{"compound": "α-cristobalite SiO2 cut along the (101) plane and hydroxylated to 4.9 Q³ Si–OH groups per nm²", "system": "etch step (*O)SiF(CH3)2 + HCl(g) → *OH + SiClF(CH3)2(g) (HCl breaking the last Si-O back bond), 1.63 nm² cell", "method": "HSE06-D3(BJ)//r2SCAN+rVV10 with a ωB97M-V cluster correction", "remark": "r2SCAN+rVV10 missed its lab check on barriers", "reaction barrier measured from the adsorbed initial state [eV]": 1.25, "ΔE‡ measured from the separated reactants [eV]": 0.86, "ΔE‡_rev (adsorbed products → TS) [eV]": 0.85}
{"compound": "β-Si3N4(0001) with 6.0 NH2 and 6.0 NH per nm²", "system": "etch step (*N)2(*NH)SiF + HF(g) → (*N)2SiF2···*NH2 (HF adding across the Si-N back bond (to *NH); biaxially strained by +2%), 1.56 nm² cell", "method": "RPBE//r2SCAN+rVV10", "remark": "r2SCAN+rVV10 missed its lab check on barriers; a higher saddle may lie on the way", "reaction barrier measured from the adsorbed initial state [eV]": 1.54}
{"compound": "Ge(001)-(2×1) with no spectator adsorbates around the reaction site", "system": "reaction SiCl2* → SiCl* + Cl* (decomposition of an adsorbed fragment; the group's Cl moves to a surface Ge atom that is two bonds from its site) bridging the two atoms of one dimer (Ge and Ge), 2.56 nm² cell", "method": "RPBE//r2SCAN+rVV10", "remark": "r2SCAN+rVV10 missed its lab check on barriers", "E_act [eV]": 0.74, "ΔE‡_rev [eV]": 0.44}
{"compound": "bare m-HfO2(-111)", "system": "reaction MeOH → OMe* + H* (dissociative adsorption), 1.31 nm² cell", "method": "r2SCAN+rVV10", "remark": "this method missed its lab check on barriers", "ΔE‡ relative to the adsorbed reactants [eV]": 0.21, "E(TS) − E(separated reactants) [eV]": -1.37, "barrier ΔE‡ to the back reaction [eV]": 0.26}